Compound  System  Theory  Minimum C–Si bond length [angstrom]  Maximum C–Si bond length [angstrom]  Surface–adsorbate C–C bond distance [angstrom]
clean 4H-SiC (112̄0)  surface C atom (bonded to 3 Si, and to C of the adsorbate; 0.1 Å above the adsorbate-free surface's top heavy atom) beside intact adsorbed aniline, surface coverage 0.93 nm⁻²  r2SCAN+rVV10  1.89  1.97  1.64